Within r2SCAN, the (110) surface of Ti3Cu2Al4 [C2/m] (11.2 Å film) is found to have a WF of 4.02 eV.

A (110) film of VIr8 (about 11 Å thick ({100} on the underlying cubic axes), with Cu for the outermost Ir) was studied in PBEsol, where its WF equals 4.36 eV.

Within r2SCAN, a slab model of the (001) surface of BaCuSe2 (barium copper selenide) (~9 Å thick, indexed on the ordered crystal's axes, outermost Se replaced by S) is found to have a WF of 4.50 eV.

Within HSE06, a (001) slab of LaIrGe (lanthanum iridium germanide) [P213] (6.5 Å thick film) is found to have a WF of 3.47 eV.

Within HSE06, the (11-20) surface of Hf4SnC2Se [P-6m2] (5.0 Å film) is found to have a WF of 3.50 eV.

Within r2SCAN, a (10-11) slab of Mn2Te3 (manganese telluride) [P63/mcm] (4.0 Å thick film) is found to have a WF of 4.83 eV.

A (0001) slab of Ti-Zn compound TiZn6 [R-3m] (6.9 Å thick film) was studied in HSE06, where its WF equals 3.86 eV.

Within LDA, a (100) slab of Pt-Ni-Ga compound PtNi2Ga [I-4m2] (3.7 Å thick film) is found to have a WF of 5.24 eV.

Within HSE06, the (100) surface of TaNi2Al5 [I4/mmm] (3.9 Å film) is found to have a WF of 4.37 eV.

A (010) slab of Ti-Cu compound TiCu2 [Cmcm] (6.8 Å thick film) was studied in HSEsol, where its WF equals 4.52 eV.

A (001) slab of Nb-Ni compound NbNi4 [Imma] (12.2 Å thick film) was studied in PBEsol, where its WF equals 4.90 eV.

Within PBEsol, a (100) slab of Fe-Pt-Pd compound FePt4Pd4 [I4/mmm] (8.2 Å thick film) is found to have a WF of 5.12 eV.

Within HSE06, a (11-20) slab of Ir-Co-Ag-Al compound IrCo2AgAl4 [R-3m] (10.4 Å thick film) is found to have a WF of 4.88 eV.

A slab model of the (001) surface of Ca-Pd-Sn compound CaPd2Sn (~11 Å thick, indexed on the ordered crystal's axes, outermost Ca replaced by Sr) was studied in PBEsol, where its WF equals 2.45 eV.

A slab model of the (111) surface of tantalum dihydride (approximately 10 Å thick, with N on the outermost H sites) was studied in PBEsol, where its WF equals 5.15 eV.

Within PBEsol, the (100) surface of Cr2B [I4/mcm] (7.6 Å film) is found to have a WF of 3.94 eV. In the lab, Cr2B (phase not stated) shows a work function of 2.58 eV (298 K).